Simulation summary

Compound; Space group; Theory; Number of 3p electrons per aluminum atom in filled states; Occupied Al 3p band center relative to the valence band maximum [eV]; Number of 2p electrons per oxygen atom in filled states; Occupied O 2p band center relative to the valence band maximum [eV]
Ba3CeAl2O8; P-3m1; DFT-r2SCAN; 0.8; -2.81; 5.1; -1.94